First-principles data

| Compound | Case | Functional | Remark | Mean initial-state O 1s binding-energy shift (relative to the same atoms without the defect) [eV] |
|---|---|---|---|---|
| amorphous In-Ga-Zn oxide (In:Ga:Zn = 2:1:3) | 11 non-hydroxyl O atoms (those within 4 Å of the defect) at interstitial H (charge +1; as a hydroxyl; nearest metals In at 2.7 Å, In at 2.8 Å, Zn at 2.8 Å, Zn at 2.8 Å and Ga at 3.1 Å) | DFT (r2SCAN) | not checked against measurements; a learned potential made the glass; includes a lasting rearrangement of the glass; without the cell's charged background, about 0.2 eV higher per unit of positive charge | 0.05 |